DFT results

We ran r2SCAN on a neutral phosphorus monovacancy (VP) (next to 4 Ga) in Ga7AlN6P2 (Pm, No. 6) (relative to the pure elements, supercell of 32 atoms) and found that its formation enthalpy is 1.5 eV.
When a neutral Ir interstitial in La2Ir3AgGa4 (P-4m2) (30-atom cell, from the pure elements) is calculated with r2SCAN, the formation enthalpy is 0.7 eV.
We ran PET-MAD-S 1.6 (machine-learned potential) on a neutral gold monovacancy (VAu) (13-fold site) in intermetallic NiAu3 (P4/mmm, No. 123) (32-atom simulation cell, Au-rich chemical potentials) and found that its formation enthalpy is 1.2 eV.
We ran r2SCAN on a neutral gallium monovacancy (VGa) (site 3 of 4) in Ga6PAs5 (R3, No. 146) (relative to the pure elements, supercell of 24 atoms) (remark: doubtful) and found that its formation enthalpy is 3.9 eV.